Simulation summary

CGeSi4 [P3m1]
functional: LDA
remark: doubtful: it includes the strain energy of another functional's geometry
formation energy: 0.30 eV per atom

ordered Hf0.75Zr0.25H2 [I4/mmm]
functional: OFR2
formation energy: -0.57 eV per atom

IrRu [C2/m]
functional: SevenNet-0 (machine-learned potential)
formation energy: -0.04 eV per atom

ordered Sn0.5Ge0.4Si0.1 [I-4]
functional: optB86b-vdW
formation energy: 0.05 eV per atom

LiMg2NS [P4/mmm]
functional: r2SCAN
formation energy: -1.17 eV per atom

Mg2PdAl [P63/mmc]
functional: r2SCAN
formation energy: -0.51 eV per atom

BaGa4Si3 [P4/mmm]
functional: SG4
formation energy: -0.19 eV per atom

ordered Si0.5Ge0.5S2 [I41/a]
functional: r²SCAN+D3(BJ)
formation energy: -0.62 eV per atom

LaZr3 [Cmmm]
functional: LDA
remark: doubtful: it includes the strain energy of another functional's geometry
formation energy: 0.16 eV per atom

Au2B [P63/mmc]
functional: PBEsol
formation energy: 0.45 eV per atom

ordered SnS0.25Te0.75 [R-3m]
functional: LDA
formation energy: -0.29 eV per atom

TiOs2Ge [Fm-3m]
functional: HSE06
formation energy: -0.60 eV per atom

Sc2CrN3 [I4/mmm]
functional: SevenNet-l3i5 (machine-learned potential)
remark: not the ground state
formation energy: -1.38 eV per atom

KSrTlCl6 [P312]
functional: MACE-MPA-0 (machine-learned potential)
formation energy: -1.71 eV per atom

ScZrIr2 [Fm-3m]
functional: LDA
formation energy: -0.92 eV per atom

W5VN6 [P-6m2]
functional: MACE-MPA-0 (machine-learned potential)
formation energy: -0.39 eV per atom

IrNi3 [Pm-3m]
functional: HSE06
remark: doubtful: it includes the strain energy of another functional's geometry
formation energy: 0.23 eV per atom

Hf6Te3Se [Amm2]
functional: r²SCAN+rVV10
remark: doubtful: it includes the strain energy of another functional's geometry
formation energy: -0.79 eV per atom

ScNbMn2 [P4/mmm]
functional: r²SCAN+rVV10
formation energy: -0.01 eV per atom

La2Ir [Pnnm]
functional: r²SCAN+SOC
formation energy: -0.65 eV per atom

Hf2InC [R3m]
functional: r2SCAN
formation energy: -0.82 eV per atom

In2B3N2Sb3 [Imm2]
functional: r2SCAN
formation energy: 0.47 eV per atom

Mg4PtZnGe2 [P-6m2]
functional: r²SCAN+SOC
formation energy: -0.24 eV per atom

ordered K0.5Na0.5ZnP [P4mm]
functional: HSE06
formation energy: -0.48 eV per atom